crystal; space group; system; method; remark; result; experiment
zinc-blende gallium(III) nitride; -; (110)-oriented surface, 9.7 Å thick film; PBE0@PBE; -; theoretical smallest direct gap 3.297 eV; bulk GaN (cubic, F-43m): band gap 3.3 eV
MnO (manganese monoxide); R-3m, #166; point defect Va_O (q = 0), cell size N_atoms = 28; LAK; -; "total spin moment per cell 0.000 μB; largest on-site spin moment 4.455 μB"; -
TiGeSi; F222, #22; (110)-oriented surface, 8.5 Å thick film; PBEsol; doubtful: it includes the strain energy of another functional's geometry; E_surf 2.09 J/m²; -
Al3Tl3P3Sb2As; P31m, #157; -; PBEsol; -; volume per atom 27.0 Å³/atom; -
erlichmanite (osmium(IV) sulfide); -; (001)-oriented surface, 11.3 Å thick film; PBE; -; ionization potential 4.93 eV; -
Ga2LaYO6 (gallium lanthanum yttrium oxide); R32, #155; -; LAK; doubtful; m_h* (harmonic average over directions) 1.681 m_e; -
Ni2CeSiGe; I4mm, #107; -; PBE; -; lowest ω_opt(Γ) (< 0 if imaginary) 73.19 1/cm; -
LaAlO3 (lanthanum aluminum oxide); I4/mcm, #140; (100)-oriented surface, 5.4 Å thick film; PW91; -; ionization potential 5.64 eV; -
WTeMo2O12; Imm2, #44; -; r2SCAN; doubtful; effective mass of electrons 0.56 m_e; -
NbMo5 intermetallic; P2/m, #10; -; PBE; -; volume per atom 16.1 Å³/atom; -
B2 RuSc; -; point defect Zr_Sc, with 6.25% zirconium; PBEsol; -; density of states within about 0.4 eV of the Fermi energy 0.813 states/eV per atom; -
2H-tungsten disulphide; P63/mmc, #194; atomically thin sheet, 1L; rev-vdW-DF2; -; cleaving energy 0.37 J/m²; -